DFT results

cubic Mo [Im-3m, No. 229], randomly located carbon interstitial defects (C_i), concentration of 12.0 per 100 host sites
functional: r²SCAN on PBEsol geometries
approximate relative contribution of molybdenum to the PDOS at E<sub>F</sub>: 99 %
approximate relative contribution of carbon to the PDOS at E<sub>F</sub>: 1 %

tetragonal MoSi<sub>2</sub> [I4/mmm, No. 139], anti-site disordering, chemical long-range order 0.76 on a scale from 0 for random to 1 for ordered
functional: r²SCAN on PBEsol geometries
remark: run without spin, though such a defect may be magnetic
approximate relative contribution of molybdenum to the PDOS at E<sub>F</sub>: 81 %
approximate relative contribution of silicon to the PDOS at E<sub>F</sub>: 19 %

a-Ir<sub>20</sub>Al<sub>80</sub>, from a melt-quench simulation
functional: r²SCAN on PBEsol geometries
remark: a learned potential made the glass
rough relative contribution of iridium to the PDOS at the Fermi level: 59 %
rough relative contribution of aluminum to the PDOS at the Fermi level: 41 %

tetragonal CuAl<sub>2</sub> [I4/mcm, No. 140], randomly located hydrogen interstitial defects (H_i), concentration of 6.2 per 100 host sites
functional: r²SCAN on PBEsol geometries
approximate relative contribution of copper to the PDOS at E<sub>F</sub>: 55 %
approximate relative contribution of aluminum to the PDOS at E<sub>F</sub>: 45 %
approximate relative contribution of hydrogen to the PDOS at E<sub>F</sub>: 1 %

cubic RuSi [Pm-3m, No. 221], random distribution of Ru on the Si sublattice, defect-to-lattice-site ratio 2.8:100, corresponding to 6% of the silicon positions
functional: r²SCAN on PBEsol geometries
approximate relative contribution of silicon to the PDOS at E<sub>F</sub>: 12 %
approximate relative contribution of ruthenium to the PDOS at E<sub>F</sub>: 88 %

cubic TaC [Fm-3m, No. 225], random distribution of Ti on the Ta sublattice, defect-to-lattice-site ratio 12.0:100, corresponding to 24% of the tantalum positions
functional: r²SCAN on PBEsol geometries
approximate relative contribution of tantalum to the PDOS at E<sub>F</sub>: 61 %
approximate relative contribution of carbon to the PDOS at E<sub>F</sub>: 16 %
approximate relative contribution of titanium to the PDOS at E<sub>F</sub>: 22 %

WC [P-6m2], randomly placed H atoms on C sites, 11.8 per 100 lattice sites, or 24% of the C sites
functional: r²SCAN on PBEsol geometries
remark: not fully relaxed
approximate relative contribution of tungsten to the PDOS at E<sub>F</sub>: 95 %
approximate relative contribution of carbon to the PDOS at E<sub>F</sub>: 5 %
approximate relative contribution of hydrogen to the PDOS at E<sub>F</sub>: 0.0 %

hexagonal Pd<sub>2</sub>Si [P-62m, No. 189], anti-site disordering, chemical long-range order 0.76 on a scale from 0 for random to 1 for ordered
functional: r²SCAN on PBEsol geometries
remark: the lattice partly rebuilt itself on relaxing; a cell changed shape, which a film might not allow; not fully relaxed
approximate relative contribution of silicon to the PDOS at E<sub>F</sub>: 14 %
approximate relative contribution of palladium to the PDOS at E<sub>F</sub>: 86 %

cubic W [Im-3m, No. 229], random distribution of Si on the W sublattice, concentration of 12.0 per 100 host sites
functional: r²SCAN on PBEsol geometries
approximate relative contribution of tungsten to the PDOS at E<sub>F</sub>: 99 %
approximate relative contribution of silicon to the PDOS at E<sub>F</sub>: 1 %

orthorhombic ZrAl [Cmcm, No. 63], random distribution of Al on the Zr sublattice, defect-to-lattice-site ratio 6.2:100, corresponding to 12% of the zirconium positions
functional: r²SCAN on PBEsol geometries
approximate relative contribution of zirconium to the PDOS at E<sub>F</sub>: 90 %
approximate relative contribution of aluminum to the PDOS at E<sub>F</sub>: 10 %

orthorhombic TiSi<sub>2</sub> [Cmcm, No. 63], random distribution of Si on the Ti sublattice, defect-to-lattice-site ratio 3.0:100, corresponding to 9% of the titanium positions
functional: r²SCAN on PBEsol geometries
remark: many defects may have changed form on relaxing
approximate relative contribution of titanium to the PDOS at E<sub>F</sub>: 79 %
approximate relative contribution of silicon to the PDOS at E<sub>F</sub>: 21 %

orthorhombic PdSi [Pnma, No. 62], random distribution of Si on the Pd sublattice, defect-to-lattice-site ratio 6.2:100, corresponding to 12% of the palladium positions
functional: r²SCAN on PBEsol geometries
remark: a cell changed shape, which a film might not allow
approximate relative contribution of silicon to the PDOS at E<sub>F</sub>: 33 %
approximate relative contribution of palladium to the PDOS at E<sub>F</sub>: 67 %

cubic CoAl [Pm-3m, No. 221], randomly located cobalt vacancy defects (V_Co), defect-to-lattice-site ratio 2.8:100, corresponding to 6% of the cobalt positions
functional: r²SCAN on PBEsol geometries
approximate relative contribution of cobalt to the PDOS at E<sub>F</sub>: 98 %
approximate relative contribution of aluminum to the PDOS at E<sub>F</sub>: 2 %

rhombohedral Al<sub>5</sub>Mo [R-3c, No. 167], random distribution of Al on the Mo sublattice, defect-to-lattice-site ratio 6.2:100, corresponding to 38% of the molybdenum positions
functional: r²SCAN on PBEsol geometries
approximate relative contribution of aluminum to the PDOS at E<sub>F</sub>: 44 %
approximate relative contribution of molybdenum to the PDOS at E<sub>F</sub>: 56 %

cubic PdAl [P2<sub>1</sub>3, No. 198], random distribution of Al on the Pd sublattice, defect-to-lattice-site ratio 6.2:100, corresponding to 12% of the palladium positions
functional: r²SCAN on PBEsol geometries
approximate relative contribution of aluminum to the PDOS at E<sub>F</sub>: 21 %
approximate relative contribution of palladium to the PDOS at E<sub>F</sub>: 79 %

cubic NiAl [Pm-3m, No. 221], random distribution of Ni on the Al sublattice, defect-to-lattice-site ratio 2.8:100, corresponding to 6% of the aluminum positions
functional: r²SCAN on PBEsol geometries
approximate relative contribution of nickel to the PDOS at E<sub>F</sub>: 93 %
approximate relative contribution of aluminum to the PDOS at E<sub>F</sub>: 7 %